[r2SCAN] Ba-Sc-Pt compound BaScPt₂ [P2₁/m]: mean atomic volume = 23.7 Å^3/atom
[PBE] barium bismuth antimonide (Ba₂BiSb₂) [Immm], (010) slab: specific surface energy = 0.35 J/m²
[r2SCAN] HfO2: the (−111) surface of monoclinic HfO2 with 2 Cl, 2 F and 2 H added, structure 645ec4: energy referenced to the starting point = -0.65 eV
[r2SCAN] Pt-Au-Ga compound Pt₂AuGa [P2/m], (100) slab: specific surface energy = 1.13 J/m²
[r2SCAN+rVV10] Li₄Sc₅Po₆Te₄ [C2/m]: crystal density = 6.39 g/cc, formation energy ΔEcp relative to the most competing phases = 14 meV/atom, cohesive energy = 3.94 eV per atom, D(EF) = 0.19 per eV per atom
[RPBE] Pt(111) at +2% strain, 270 °C, 10000 Pa: E_exch with layer 2 (minimum) = 0.00 eV, barrier for the reaction of OH with atomic hydrogen = 0.30 eV
[r2SCAN] YPd [Cmcm]: enthalpy of formation = -0.92 eV per atom [experiment: YPd (phase not stated): formation enthalpy = -190 kJ/mol (298 K, high temperature calorimetry)]
[r2SCAN+rVV10] thallium bismuth oxide (TlBiO₂) [I4̄m2]: crystal density = 9.15 g/cc, formation energy ΔEcp relative to the most competing phases = 76 meV/atom, cohesive energy = 3.68 eV per atom
[r2SCAN] Ba-Pd-Cd compound BaPd₄Cd [Cmmm]: mean atomic volume = 20.3 Å^3/atom
[r2SCAN] radium scandium oxide (Ra₂Sc₂O₅) [Pbam]: crystal density = 6.97 g/cc, formation energy ΔEcp relative to the most competing phases = 21 meV/atom, cohesive energy = 6.11 eV per atom
[r2SCAN] double perovskite Ca₂MgWO₆: r2SCAN electronic dielectric constant = 4.09
[r2SCAN+rVV10] Sn₂TeO₇ [I4̄2d]: net spin moment = 0.00 Bohr magnetons per atom